According to HSE06, a single N-for-O substitution in an amorphous InGaZnO4 model obtained by cooling at 3 K ps⁻¹ (original local environment of the O site: 1 Ga at 1.85 Å, 1 Zn at 1.96 Å, 2 In at 2.16 and 2.38 Å) (remark: a learned potential made the glass; not checked against measurements, and a related check on crystals missed; a single hole may be bound too weakly; one site in one model) has a charge-state transition level (+1/0) under the CBM of 0.85 eV, a charge-state transition level (0/-1) under the CBM of 1.72 eV, a charge-state transition level (+1/0) referenced to the VBM of 1.71 eV and a charge-state transition level (0/-1) referenced to the VBM of 0.83 eV. According to PBEsol at r²SCAN's lattice, a C atom occupying a Si lattice site adjacent to a C atom occupying a Si lattice site in low quartz (O2Si) (defect charge +1, C1 point symmetry) has a defect bond length d_C-O (shortest) of 1.210 angstrom and a mean bond length d_C–O over 3 bonds of the defect C whose shortest bond to O is the longer of the two of 1.284 angstrom.